HSE06+D3 gives 1T-GeS₂ a theoretical band gap of 1.54 eV. Experiment gives GeS2 (amorphous) an optical gap of 3.07 eV (298 K, Tauc gap).
r2SCAN-L predicts that TiNi2Si2 (space group I4/mmm) has a theoretical band gap of 0.00 eV.
HSE06 gives Zr₂GaC (zirconium gallium carbide) (space group R3m) a theoretical band gap of 0.00 eV.
MS-PBEl predicts that the Ta-V-Ru compound Ta₅V₅Ru₂ (space group Pmmm) (1/1 SL) has a theoretical band gap of 0.00 eV.
r2SCAN+rVV10 predicts that AlNiCoZrY (space group Pmm2) (1/1 SL) has a theoretical band gap of 0.00 eV.
r2SCAN-L predicts that the Ta-Ir compound TaIr₅ (space group Cmmm) has a theoretical band gap of 0.00 eV.
optB88-vdW predicts that Ba2ZrNbO6 (space group Pmma) (2 + 2 superlattice) has a theoretical band gap of 0.00 eV.
HSE06 gives BiTaO₄ (bismuth tantalum oxide) (space group P2/c) a theoretical band gap of 3.88 eV. Measurements on BiTaO4 (phase not stated) find a band gap of 2.7 eV.
HSE06 gives ordered ScAs₀.₅Sb₀.₅ (space group R3̄m) a theoretical band gap of 0.00 eV.
r2SCAN gives TiPdSi (space group Pnma) a theoretical band gap of 0.00 eV.
HSE12 gives Zr6FeSe2 (space group P-62m) a theoretical band gap of 0.00 eV.
HSEsol predicts that the Hf-Zn-Sn compound Hf₄ZnSn (space group P4/mmm) (1/1 SL) has a theoretical band gap of 0.00 eV.